First-principles data

tetragonal CaPt₃Ge (calcium platinum germanide) (P4/nmm) | r²SCAN+rVV10 | theoretical E_g 0.00 eV